First-principles data

tetragonal Sc4Ir3Tl2 [I4/mmm, No. 139] by DFT-r2SCAN -> density 11.04 g/cm³, energy above competing phases 47 meV/atom, cohesive energy 5.41 eV/atom, states at Fermi level 0.34 per eV per atom
tetragonal KCu4S3 (001) surface [P4/mmm, No. 123], sites: 1 by RPA, on RPBE's structures (remark: relaxed again to a volume 9% larger than its try's) -> adsorption energy of H in the RPA 0.29 eV